Q: What does LAK on r2SCAN geometries give for an O atom (bonded to 2 In and 1 Zn at 1.92 to 2.08 Å) in a-InGaZnO4 (low density, 5.53 g/cc) (defect-free quenched configuration #4) (remark: such values missed their lab check; a learned potential made the glass)?
A: The C_Q(¹⁷O) is -4.19 MHz.

Q: What does r2SCAN-D4/SMD//B3LYP-D4 give for the Si(NHSiH3)3-NH2 + NH4⁺/HF2⁻ reaction in water (Si–N cleavage, silicon nitride cluster model) (3 additional explicit water molecules, 1 M preassociated etchant, associative pathway) (remark: this method missed its lab check; ωB97M-V's Si-N barriers are far below those from measured etch rates)?
A: The Gibbs free energy barrier at 25 °C (largest rise from the reactants or any preceding minimum) is 32.7 kJ/mol and the base-10 logarithm of the per-bond Eyring rate in s⁻¹ at 25 °C and a pre-associated etchant concentration of 1 mol L⁻¹ is 7.1.